Simulation summary

At the PBEsol + Boltzmann transport with a constant mean free path level, Pd7P3 (R-3) (r2SCAN structure) (remark: not checked against measurements) shows a three-axis average of the transverse orbital MR at a field-mean free path product of 100 T nm of 3.1 %, a three-axis average of the transverse orbital MR at a field-mean free path product of 1000 T nm of 66 %, an orbital Δρ∥/ρ0 averaged over three axes at Bℓ = 100 T·nm of 2.0 % and an orbital Δρ∥/ρ0 averaged over three axes at Bℓ = 1000 T·nm of 33 %.
At the LAK + Boltzmann transport with a constant mean free path level, SrNiSi3 (I4mm) (r2SCAN structure) (remark: not checked against measurements) shows a three-axis average of the transverse orbital MR at a field-mean free path product of 100 T nm of 1.3 %, a three-axis average of the transverse orbital MR at a field-mean free path product of 1000 T nm of 33 %, an orbital Δρ∥/ρ0 averaged over three axes at Bℓ = 100 T·nm of 0.59 % and an orbital Δρ∥/ρ0 averaged over three axes at Bℓ = 1000 T·nm of 13 %.
At the r2SCAN + Boltzmann transport with a constant mean free path level, delafossite palladium cobalt oxide (r²SCAN geometry) (remark: not checked against measurements) shows a three-axis average of the transverse orbital MR at a field-mean free path product of 100 T nm of 0.17 %, a three-axis average of the transverse orbital MR at a field-mean free path product of 1000 T nm of 13 %, an orbital Δρ∥/ρ0 averaged over three axes at Bℓ = 100 T·nm of 0.012 % and an orbital Δρ∥/ρ0 averaged over three axes at Bℓ = 1000 T·nm of 0.81 %.
At the LAK + Boltzmann transport with a constant mean free path level, intermetallic CrGa₄ (Im3̄m, #229) (r²SCAN geometry) (remark: not checked against measurements) shows a three-axis average of the transverse orbital MR at a field-mean free path product of 100 T nm of 3.0 %, a three-axis average of the transverse orbital MR at a field-mean free path product of 1000 T nm of 140 %, an orbital Δρ∥/ρ0 averaged over three axes at Bℓ = 100 T·nm of 0.98 % and an orbital Δρ∥/ρ0 averaged over three axes at Bℓ = 1000 T·nm of 12 %.
According to PBEsol + Boltzmann transport with a constant mean free path, CaCu2Si2 (I4/mmm) (r2SCAN structure) (remark: not checked against measurements) has a three-axis average of the transverse orbital MR at a field-mean free path product of 100 T nm of 0.50 %, a three-axis average of the transverse orbital MR at a field-mean free path product of 1000 T nm of 19 %, an orbital Δρ∥/ρ0 averaged over three axes at Bℓ = 100 T·nm of 0.20 % and an orbital Δρ∥/ρ0 averaged over three axes at Bℓ = 1000 T·nm of 9.1 %.
At the HSE06 + Boltzmann transport with a constant mean free path level, MAX-phase V₂GeC (r²SCAN geometry) (remark: not checked against measurements) shows a three-axis average of the transverse orbital MR at a field-mean free path product of 100 T nm of 0.67 %, a three-axis average of the transverse orbital MR at a field-mean free path product of 1000 T nm of 37 %, an orbital Δρ∥/ρ0 averaged over three axes at Bℓ = 100 T·nm of 0.15 % and an orbital Δρ∥/ρ0 averaged over three axes at Bℓ = 1000 T·nm of 4.5 %.
At the r2SCAN + Boltzmann transport with a constant mean free path level, intermetallic Li₂CdPb (F4̄3m, #216) (r²SCAN geometry) (remark: not checked against measurements; the lattice has imaginary phonons at 295 K in one or more functionals) shows a three-axis average of the transverse orbital MR at a field-mean free path product of 100 T nm of 4.3 %, a three-axis average of the transverse orbital MR at a field-mean free path product of 1000 T nm of 160 %, an orbital Δρ∥/ρ0 averaged over three axes at Bℓ = 100 T·nm of 3.8 % and an orbital Δρ∥/ρ0 averaged over three axes at Bℓ = 1000 T·nm of 83 %.
According to r2SCAN + Boltzmann transport with a constant mean free path, ZrTi2Ga4 (I4/mmm) (r2SCAN structure) (remark: not checked against measurements) has a three-axis average of the transverse orbital MR at a field-mean free path product of 100 T nm of 0.90 %, a three-axis average of the transverse orbital MR at a field-mean free path product of 1000 T nm of 33 %, an orbital Δρ∥/ρ0 averaged over three axes at Bℓ = 100 T·nm of 0.34 % and an orbital Δρ∥/ρ0 averaged over three axes at Bℓ = 1000 T·nm of 9.6 %.